Within LDA, Al-substituted rutile TiO2 (16-f.u. supercell, 4 Al_Ti, 2 oxygen vacancies) (most stable configuration found, fully relaxed, C2/m symmetry, ideal rutile axes, a ≤ b) (remark: the same calculation in r2SCAN+rVV10 missed its lab check; undoped rutile TiO2 comes out much too soft) is found to have a soft-mode frequency along the a axis of 218 1/cm, an ω_soft (E ∥ b) of 218 1/cm, a soft-mode frequency (E ∥ c) of 171 1/cm, a soft-mode dielectric strength normalised to the sum over all polar phonons (E ∥ a) of 0.11, a soft-mode share of the b-axis lattice permittivity of 0.12 and a Δε_soft/ε_ion along c of 0.15. anatase TiO2 with 1 In for Ti and 1 P for Ti in 8 formula units (lowest arrangement found, stress-free, space group Cm, the ideal anatase cell's axes a ≤ b) was studied in LDA (remark: the same calculation in r2SCAN+rVV10 missed its lab check), where its soft-mode frequency along the a axis equals 177 1/cm, its ω_soft (E ∥ b) equals 300 1/cm, its soft-mode frequency (E ∥ c) equals 241 1/cm, its soft-mode dielectric strength normalised to the sum over all polar phonons (E ∥ a) equals 0.14, its soft-mode share of the b-axis lattice permittivity equals 0.22 and its Δε_soft/ε_ion along c equals 0.28. anatase TiO2 with 1 La for Ti and 1 Cl for O in 8 formula units (lowest arrangement found, stress-free, space group Cm, the ideal anatase cell's axes a ≤ b) was studied in r2SCAN+rVV10 (remark: this method missed its lab check; the anatase cell is partly reconstructed; its symmetry isn't settled), where its soft-mode frequency along the a axis equals 298 1/cm, its ω_soft (E ∥ b) equals 247 1/cm, its soft-mode frequency (E ∥ c) equals 274 1/cm, its soft-mode dielectric strength normalised to the sum over all polar phonons (E ∥ a) equals 0.37, its soft-mode share of the b-axis lattice permittivity equals 0.13 and its Δε_soft/ε_ion along c equals 0.13. rutile TiO2 with 2 Al for Ti and 1 O vacancy in 16 formula units (lowest arrangement found, (101) film clamped to the lattice of MoO2, space group P1, the ideal rutile cell's axes) was studied in PBEsol (remark: the same calculation in r2SCAN+rVV10 missed its lab check; the rutile cell can't hold a distortion that may lower it; for one orientation of the dopants; the cell is polar, so this may be a frozen ferroelectric's response; r2SCAN+rVV10 missed a lab check of how strain shifts anatase's soft mode; undoped rutile TiO2 comes out much too soft), where its soft-mode frequency along the a axis equals 49 1/cm, its ω_soft (E ∥ b) equals 49 1/cm, its soft-mode frequency (E ∥ c) equals 49 1/cm, its soft-mode dielectric strength normalised to the sum over all polar phonons (E ∥ a) equals 0.64, its soft-mode share of the b-axis lattice permittivity equals 0.66 and its Δε_soft/ε_ion along c equals 0.10.